Computed values

Calculations on Au2In2C3 [R3m] with PET-MAD-S 1.6 (machine-learned potential) yield a volume per atom of 16.7 Å^3/atom.
Calculations on W5Ta [P4/mmm] (biaxial ε_∥ = -2%, (001) plane) with PET-OMAD-S (machine-learned potential) yield a total energy per atom referenced to zero strain of 17.20 meV per atom and an average of the two in-plane principal stresses (tension taken as positive) of -8.900 GPa.
With HSE06, we obtain for Ca2SnSiP4 [I-4] (in the Cd2SnSiP4 lattice) a theoretical bandgap of 2.36 eV.
With PBEsol, we obtain for CsBrF6 [R-3m] (+3% strain along the [0001] axis, no transverse cell relaxation) (remark: doubtful) a hole effective mass m_h* harmonically averaged over directions of 6.415 mₑ.